First-principles data

## free pair of neutral chlorine and osmium atoms, pair energy minus the sum of the isolated-atom energies, lowest state found
scalar-relativistic LDA results
remark: not checked against measurements; lacks spin-orbit coupling, which matters here
interaction energy (1 Å apart): 126.4 eV
interaction energy (1.1 Å apart): 77.35 eV
interaction energy (1.2 Å apart): 46.63 eV
interaction energy (1.3 Å apart): 27.39 eV
interaction energy (1.4 Å apart): 15.18 eV
interaction energy (1.5 Å apart): 7.430 eV

## interstitial O at the Σ9 (221)[1-10] symmetric tilt grain boundary in fluorite CoSi2, optimal segregation site, A = 1.27 nm² per solute atom
r2SCAN results
shortest O-Si distance from the solute: 1.72 Å
Bader charge of the O solute: -1.79 e
Voronoi volume of the O solute: 13.4 Å³